Hf5ZrC3N3 (space group P3m1, trigonal), neutral point defect v_Hf (site 5 of 5), 36-atom cell, from the pure elements by r2SCAN → ΔEf 2.81 eV
TaNb3W3Mo intermetallic (space group R3m, rhombohedral), neutral point defect v_Nb (next to 3 Mo, 6 Nb, 1 Ta and 4 W), 32-atom cell, from the pure elements by MACE-MPA-0 (machine-learned potential) → ΔEf 3.72 eV